According to HSE06 hybrid DFT, the (010) monoclinic ordered Ga0.5Al0.5P0.25Sb0.75 surface (Cm, #8) (film thickness 4.2 Å) has an ionization potential of 5.55 eV.

According to HSE06 hybrid DFT, a (10-10) slab of hexagonal Ca2LaGa6 intermetallic (P6/mmm, #191) (film thickness 12.7 Å) has a N(E) within ~0.2 eV of E_F of 0.638 states/eV per atom.